{"formula": "wurtzite GaN", "sg": "P6_3mc, hexagonal", "case": "W interstitial, charge +2, spin 1, about Cs symmetry, nucleus: Ga with 4 N at 1.93 to 2.00 Å, 4.54 Å from the atom with the most spin", "xc": "HSE", "remark": "the isotropic part lacks core polarization", "gallium-69 contact hyperfine constant [MHz]": 42.6, "Ga-69 dipolar hyperfine constant A_dip (A∥ = A_iso + 2A_dip) [MHz]": 2.68}